We ran HSE06 on r2SCAN geometries on an In atom (neighbours O at 2.06, 2.09, 2.10, 2.20 and 2.26 Å; nearest metal Ga at 3.08 Å; 4.66 Å from the defect) at an O vacancy (charge +1; the missing O was bonded to 1 In and 2 Ga; nearest metals Ga at 1.6 Å, In at 2.1 Å, Ga at 2.8 Å, In at 3.4 Å and Ga at 3.5 Å) in indium gallium oxide (amorphous, 1 In per 1 Ga) (remark: not checked against measurements; a learned potential made the glass; this method's Ga and In couplings were 30 to 70% too small in two measured radicals; the isotropic part lacks core polarization) and found that its isotropic ¹¹⁵In hyperfine coupling is 127 MHz, its principal ¹¹⁵In hyperfine value (smallest in size) is 125 MHz, its principal ¹¹⁵In hyperfine value (middle in size) is 125 MHz and its principal ¹¹⁵In hyperfine value (largest in size) is 133 MHz.
When an In atom (neighbours O at 2.18, 2.19, 2.20, 2.25 and 2.28 Å; H at 2.06 Å; nearest metal Zn at 2.90 Å; 2.06 Å from the defect) at an O vacancy holding one H (charge 0; as H on metal; the missing O was bonded to 2 In and 2 Zn; nearest metals Zn at 1.9 Å, In at 2.0 Å, In at 2.0 Å, Zn at 2.3 Å and Zn at 3.1 Å) in non-crystalline In–Ga–Zn oxide with [In]:[Ga]:[Zn] = 5:1:6 is calculated with HSE06 on r2SCAN geometries (remark: not checked against measurements; a learned potential made the glass; it may ionize in a larger cell; this method's Ga and In couplings were 30 to 70% too small in two measured radicals; the isotropic part lacks core polarization; this form is never the stable one in HSE06), the isotropic ¹¹⁵In hyperfine coupling is 174 MHz, the principal ¹¹⁵In hyperfine value (smallest in size) is 163 MHz, the principal ¹¹⁵In hyperfine value (middle in size) is 164 MHz and the principal ¹¹⁵In hyperfine value (largest in size) is 195 MHz.
When an In atom (neighbours O at 2.08, 2.09, 2.17, 2.18 and 2.23 Å; nearest metal Ga at 2.96 Å; 4.73 Å from the defect) at an O vacancy with one H 3.2 Å away (charge 0; as H on metal; the missing O was bonded to 3 In and 1 Ga; the metals nearest to the vacant site are In at 1.9 Å, Zn at 2.1 Å, In at 2.3 Å, Ga at 3.0 Å and Ga at 3.5 Å) in amorphous InGaZnO4 of low density (5.53 g/cm³) is calculated with r2SCAN (remark: not checked against measurements; a learned potential made the glass; this method's Ga and In couplings were 30 to 70% too small in two measured radicals; the isotropic part lacks core polarization; this form is never the stable one in HSE06), the isotropic ¹¹⁵In hyperfine coupling is 136 MHz, the principal ¹¹⁵In hyperfine value (smallest in size) is 133 MHz, the principal ¹¹⁵In hyperfine value (middle in size) is 134 MHz and the principal ¹¹⁵In hyperfine value (largest in size) is 140 MHz.
We ran LAK on r2SCAN geometries on an In atom (neighbours O at 2.15, 2.16, 2.21, 2.22, 2.26 and 2.31 Å; nearest metal Zn at 2.98 Å; 5.68 Å from the defect) at an O vacancy holding one H (charge 0; as H on metal; the missing O was bonded to 1 In and 3 Zn; nearest metals Zn at 1.9 Å, Zn at 2.2 Å, Zn at 2.2 Å, In at 2.7 Å and Zn at 3.1 Å) in indium zinc oxide (amorphous, 1 In per 5 Zn) (remark: not checked against measurements; a learned potential made the glass; it may ionize in a larger cell; the isotropic part lacks core polarization; this form is never the stable one in HSE06) and found that its isotropic ¹¹⁵In hyperfine coupling is 45.8 MHz, its principal ¹¹⁵In hyperfine value (smallest in size) is 45.6 MHz, its principal ¹¹⁵In hyperfine value (middle in size) is 45.8 MHz and its principal ¹¹⁵In hyperfine value (largest in size) is 46.0 MHz.
When an In atom (neighbours O at 2.11, 2.12, 2.14 and 2.18 Å; H at 1.98 Å; nearest metal Ga at 3.18 Å; 1.98 Å from the defect) at an O vacancy holding one H (charge 0; as H on metal; the missing O was bonded to 1 In, 1 Ga and 1 Zn; nearest metals Zn at 1.7 Å, Ga at 2.0 Å, In at 2.6 Å, Ga at 3.1 Å and Ga at 3.3 Å) in amorphous In-Ga-Zn oxide (In:Ga:Zn = 1:2:1) is calculated with r2SCAN (remark: not checked against measurements; a learned potential made the glass; it may ionize in a larger cell; this method's Ga and In couplings were 30 to 70% too small in two measured radicals; the isotropic part lacks core polarization; this form is never the stable one in HSE06), the isotropic ¹¹⁵In hyperfine coupling is 1145 MHz, the principal ¹¹⁵In hyperfine value (smallest in size) is 1121 MHz, the principal ¹¹⁵In hyperfine value (middle in size) is 1124 MHz and the principal ¹¹⁵In hyperfine value (largest in size) is 1191 MHz.
We ran LAK on r2SCAN geometries on an In atom (neighbours O at 2.05, 2.08 and 2.13 Å; nearest metal Zn at 3.13 Å; 3.08 Å from the defect) with the most spin in its sphere at an O vacancy holding one H (charge 0; as H on metal; the missing O was bonded to 2 In and 2 Zn; nearest metals Zn at 1.8 Å, Zn at 2.1 Å, In at 2.5 Å, In at 2.8 Å and In at 3.1 Å) in indium zinc oxide (amorphous, 2 In per 1 Zn) (remark: not checked against measurements; a learned potential made the glass; it may ionize in a larger cell; the isotropic part lacks core polarization; this form is never the stable one in HSE06) and found that its isotropic ¹¹⁵In hyperfine coupling is 4256 MHz, its principal ¹¹⁵In hyperfine value (smallest in size) is 4165 MHz, its principal ¹¹⁵In hyperfine value (middle in size) is 4168 MHz and its principal ¹¹⁵In hyperfine value (largest in size) is 4437 MHz.
When an In atom (neighbours O at 2.10, 2.11, 2.15 and 2.19 Å; nearest metal In at 3.26 Å; 2.07 Å from the defect) with the most spin in its sphere at an O vacancy with one H 2.9 Å away (charge 0; as H on metal; the missing O was bonded to 3 In and 1 Zn; the metals nearest to the vacant site are In at 2.1 Å, In at 2.2 Å, Zn at 2.3 Å, In at 2.3 Å and In at 3.6 Å) in amorphous In-Ga-Zn oxide (In:Ga:Zn = 4:1:1) is calculated with LAK on r2SCAN geometries (remark: not checked against measurements; a learned potential made the glass; it may ionize in a larger cell; the isotropic part lacks core polarization; this form is never the stable one in HSE06), the isotropic ¹¹⁵In hyperfine coupling is 2959 MHz, the principal ¹¹⁵In hyperfine value (smallest in size) is 2902 MHz, the principal ¹¹⁵In hyperfine value (middle in size) is 2906 MHz and the principal ¹¹⁵In hyperfine value (largest in size) is 3071 MHz.
We ran LAK on r2SCAN geometries on an In atom (neighbours O at 1.99, 2.09, 2.13, 2.32 and 2.36 Å; nearest metal Zn at 3.10 Å; 4.96 Å from the defect) at an O vacancy with one H 2.3 Å away (charge 0; as H on metal; the missing O was bonded to 2 Ga and 1 Zn; the metals nearest to the vacant site are Ga at 1.6 Å, Zn at 2.6 Å, Ga at 2.9 Å, Zn at 3.4 Å and Ga at 3.4 Å) in non-crystalline In–Ga–Zn oxide with [In]:[Ga]:[Zn] = 2:3:1 (remark: not checked against measurements; a learned potential made the glass; the isotropic part lacks core polarization; this form is never the stable one in HSE06) and found that its isotropic ¹¹⁵In hyperfine coupling is 18.1 MHz, its principal ¹¹⁵In hyperfine value (smallest in size) is 17.8 MHz, its principal ¹¹⁵In hyperfine value (middle in size) is 18.2 MHz and its principal ¹¹⁵In hyperfine value (largest in size) is 18.5 MHz.
We ran HSE06 on r2SCAN geometries on an In atom (neighbours O at 2.11, 2.12, 2.13, 2.14 and 2.21 Å; nearest metal In at 3.09 Å; 5.58 Å from the defect) at an O vacancy holding one H (charge 0; as H on metal; the missing O was bonded to 1 Ga and 2 Zn; nearest metals Zn at 1.6 Å, Zn at 2.0 Å, Ga at 2.3 Å, In at 3.1 Å and Ga at 3.4 Å) in non-crystalline In–Ga–Zn oxide with [In]:[Ga]:[Zn] = 5:1:3 (remark: not checked against measurements; a learned potential made the glass; it may ionize in a larger cell; this method's Ga and In couplings were 30 to 70% too small in two measured radicals; the isotropic part lacks core polarization; this form is never the stable one in HSE06) and found that its isotropic ¹¹⁵In hyperfine coupling is 387 MHz, its principal ¹¹⁵In hyperfine value (smallest in size) is 360 MHz, its principal ¹¹⁵In hyperfine value (middle in size) is 362 MHz and its principal ¹¹⁵In hyperfine value (largest in size) is 438 MHz.
We ran HSE06 on r2SCAN geometries on an In atom (neighbours O at 2.05, 2.10, 2.12, 2.19 and 2.28 Å; nearest metal Ga at 3.05 Å; 2.29 Å from the defect) at an O vacancy with one H 3.7 Å away (charge 0; as H on metal; the missing O was bonded to 3 Ga; the metals nearest to the vacant site are Ga at 1.7 Å, In at 2.2 Å, In at 2.3 Å, In at 3.0 Å and Ga at 3.4 Å) in amorphous In-Ga oxide (In:Ga = 1:2) (remark: not checked against measurements; a learned potential made the glass; this method's Ga and In couplings were 30 to 70% too small in two measured radicals; the isotropic part lacks core polarization; this form is never the stable one in HSE06) and found that its isotropic ¹¹⁵In hyperfine coupling is 193 MHz, its principal ¹¹⁵In hyperfine value (smallest in size) is 182 MHz, its principal ¹¹⁵In hyperfine value (middle in size) is 184 MHz and its principal ¹¹⁵In hyperfine value (largest in size) is 213 MHz.
When an In atom (neighbours O at 2.09, 2.11, 2.16 and 2.28 Å; nearest metal Ga at 2.81 Å; 3.17 Å from the defect) with the most spin in its sphere at an O vacancy (charge +1; the missing O was bonded to 2 In, 1 Ga and 1 Zn; nearest metals Ga at 2.2 Å, Zn at 2.2 Å, In at 2.4 Å, In at 2.7 Å and In at 3.2 Å) in amorphous In-Ga-Zn oxide (In:Ga:Zn = 2:1:1) is calculated with LAK on r2SCAN geometries (remark: not checked against measurements; a learned potential made the glass; the isotropic part lacks core polarization; this form is never the stable one in HSE06), the isotropic ¹¹⁵In hyperfine coupling is 3906 MHz, the principal ¹¹⁵In hyperfine value (smallest in size) is 3820 MHz, the principal ¹¹⁵In hyperfine value (middle in size) is 3828 MHz and the principal ¹¹⁵In hyperfine value (largest in size) is 4069 MHz.
We ran LAK on r2SCAN geometries on an In atom (neighbours O at 2.12, 2.13, 2.14, 2.17 and 2.17 Å; nearest metal Zn at 2.97 Å; 5.96 Å from the defect) at an O vacancy holding one H (charge 0; as H on metal; the missing O was bonded to 1 In and 3 Zn; nearest metals Zn at 1.8 Å, Zn at 2.3 Å, Zn at 2.3 Å, In at 3.1 Å and Zn at 3.6 Å) in non-crystalline In–Ga–Zn oxide with [In]:[Ga]:[Zn] = 2:1:2 (remark: not checked against measurements; a learned potential made the glass; the isotropic part lacks core polarization; this form is never the stable one in HSE06) and found that its isotropic ¹¹⁵In hyperfine coupling is 56.6 MHz, its principal ¹¹⁵In hyperfine value (smallest in size) is 53.3 MHz, its principal ¹¹⁵In hyperfine value (middle in size) is 54.0 MHz and its principal ¹¹⁵In hyperfine value (largest in size) is 62.5 MHz.